DFT results

elementary step BBB* + * → B2* + B* on Rh(111) by rev-vdW-DF2 => B-B distance in the transition state (breaking bond) 2.15 Å, magnitude of the transition state's imaginary frequency (rigid slab) 253 cm-1, net Bader charge on the adsorbate in the transition state 0.64 e, zero-point correction to the forward barrier -0.03 eV
B2(ads) → 2 B(ads) on mixed-terminated (Al/Sc) Al$_{3}$Sc(111) by rev-vdW-DF2 (remark: the saddle has no imaginary mode on a rigid slab; the surface itself rearranges) => B-B distance in the transition state (breaking bond) 2.81 Å, net Bader charge on the adsorbate in the transition state -3.90 e, zero-point correction to the forward barrier -0.05 eV
*BBB → *B2 + *B on the Al/Ir-terminated IrAl(110) facet by rev-vdW-DF2 => B-B distance in the transition state (breaking bond) 2.28 Å, magnitude of the transition state's imaginary frequency (rigid slab) 178 cm-1, net Bader charge on the adsorbate in the transition state -0.58 e, zero-point correction to the forward barrier -0.04 eV